First-principles data

According to DFT-r2SCAN, the (010) surface of CaRuO4 (space group Pbcn) has a surface energy γ of 0.69 J/m².
According to r2SCAN+rVV10, the (201) surface of Ge3Se4 (space group C2/m) has a surface energy γ of 0.29 J/m².
At the DFT-r2SCAN level, the tetragonal AgLaF4(1 0 1) surface (space group P4/mmm) shows a surface energy γ of 0.43 J/m².
According to DFT-r2SCAN, the monoclinic Pd2Ca2Sb(3 1 -1) surface (space group C2/c) has a surface energy γ of 0.85 J/m².
According to DFT-r2SCAN, the monoclinic BiLaCaSrO6(1 0 -1) surface (space group Pc) has a surface energy γ of 1.15 J/m².
According to DFT-r2SCAN, the six-layer hexagonal barium ruthenate(10-11) surface has a surface energy γ of 1.02 J/m².
According to DFT-r2SCAN, the tetragonal Ni3Sc2P4(1 0 2) surface (space group P-4m2) (spin polarisation off) has a surface energy γ of 1.35 J/m².
At the r2SCAN+rVV10 level, the (11-26) surface plane of rhombohedral Tl2S3 (thallium(III) sulfide) (space group R-3m) (remark: perhaps lowered by a distortion) shows a surface energy γ of 0.37 J/m².
At the optB86b-vdW level, the monoclinic Cu2Te3(1 1 2) surface (space group C2/m) shows a surface energy γ of 0.44 J/m².
At the DFT-r2SCAN level, the (110) surface of ZrZn16Ge15As8P24 (space group P1) shows a surface energy γ of 0.86 J/m².
At the DFT-r2SCAN level, the (001) surface of Sc5Rh2Al4 (space group Pbam) shows a surface energy γ of 1.72 J/m².
At the DFT-r2SCAN level, the cubic ZnCd3S4(3 1 0) surface (space group P-43m) (remark: perhaps lowered by a distortion) shows a surface energy γ of 0.65 J/m².